Computed values

| crystal | space group | case | theory | remark | result |
|---|---|---|---|---|---|
| Hf₃Cu₆Ga₅ | C2/m, no. 12 | - | r2SCAN+SOC | - | near-Fermi-level density of states (DOS, window half-width ≈ 0.4 eV) 0.371 states/eV per atom |
| CoAg | P-3m1, no. 164 | - | PBEsol+SOC | - | near-Fermi-level density of states (DOS, window half-width ≈ 0.4 eV) 0.955 states/eV per atom; largest local magnetic moment (spin contribution) 1.797 Bohr magnetons; largest orbital moment magnitude on any atom 0.109 Bohr magnetons |
| Sc2RuBi | P4/mmm | Mn substituting for Sc, 1 in 16 | PBEsol | - | near-Fermi-level density of states (DOS, window half-width ≈ 0.4 eV) 0.390 states/eV per atom; electron spin polarization in an energy window around E_F 1.15 %; total magnetic moment per cell 4.469 Bohr magnetons; largest local magnetic moment (spin contribution) 3.839 Bohr magnetons |
| MgY₆Ru₅ | Immm, no. 71 | - | r2SCAN | - | near-Fermi-level density of states (DOS, window half-width ≈ 0.4 eV) 0.587 states/eV per atom |
| TiNbSi | P31m, no. 157 | Mo_Ti defect, 1 of 9 replaced | optB88-vdW | - | near-Fermi-level density of states (DOS, window half-width ≈ 0.4 eV) 0.786 states/eV per atom |
| TiMoSn | I4/mmm | neutral Sn vacancy, 30-atom cell | BLYP | - | near-Fermi-level density of states (DOS, window half-width ≈ 0.4 eV) 0.886 states/eV per atom |
| Zr₃Mn₈Al | P3m1, no. 156 | Ta_Zr defect (next to 12 Mn and 4 Zr), 1 of 9 replaced | PBEsol | - | near-Fermi-level density of states (DOS, window half-width ≈ 0.4 eV) 1.216 states/eV per atom; electron spin polarization in an energy window around E_F 2.24 %; total magnetic moment per cell 1.689 Bohr magnetons; largest local magnetic moment (spin contribution) 0.496 Bohr magnetons |
| Pd₄Zn₂GaSn | P4/mmm, no. 123 | Pd_Zn⁰ defect (14-fold site), 32-atom supercell | optPBE-vdW | doubtful: the average over energy may be far from the value at the Fermi level itself, and can even change the other way | near-Fermi-level density of states (DOS, window half-width ≈ 0.4 eV) 0.396 states/eV per atom |